Task: estimate the r²SCAN+rVV10 result for N adsorbed on clean Ir(100), coverage 10.2 nm⁻² (1.18 nm² slab cell) (remark: a rebuilt layer, which a real surface needn't reach; from a provisional projection).
Answer: arithmetic mean of the N-Ir ICOHP over added N atoms bonded to 3 Ir -5.05 eV and ICOBI_avg (N–Ir) for added N with 3 N–Ir bonds 0.69